First-principles data

harmonic transition-state theory on rev-vdW-DF2 gives the reaction Sc(acac)2* → Sc(acac)* + acac* on Sc/Si-terminated ScSi(010) (axes c < a < b) (acac: acetylacetonate) (remark: this method missed its lab check on barriers; the program warned about an electronic state; only an estimate, as no saddle converged) a log10(k1/s⁻¹), forward step, T = 200 °C of -8.3, a log10(k1/s⁻¹), forward step, T = 300 °C of -4.6, a log10(k1/s⁻¹), forward step, T = 400 °C of -2.0 and a log10 of the reverse reaction rate per site in s⁻¹ at unit coverages and 300 °C of 11.1.
r2SCAN on HSE06 geometries gives interstitial N in monoclinic HfO2 in P21/c (charge 0, spin 1/2, about C1 symmetry, nucleus: O with 3 Hf at 2.04 to 2.10 Å, 3.7 Å from the atom with the most spin) an electric quadrupole interaction constant eQV_zz/h of O-17 of -0.92 MHz and a Voronoi spin population of the atom of 0.007 electrons.